First-principles data

crystal & system & method & remark & ⁶⁷Zn quadrupolar coupling constant C_Q [MHz] \\
\hline
a-InGaZnO4 (low density, 4.75 g/cc) & Zn atom (bonded to 4 O; 2.50 Å from the defect) at interstitial H (charge -1; as a hydroxyl; nearest metals Zn at 2.5 Å, In at 2.6 Å, Zn at 2.6 Å, In at 3.0 Å and Zn at 3.0 Å) & HSE06 on r2SCAN geometries & such values missed their lab check; a learned potential made the glass; it may ionize in a larger cell; metals trap two of the electrons, and in HSE06 such forms are almost never as stable as charge +1 & -36.0 \\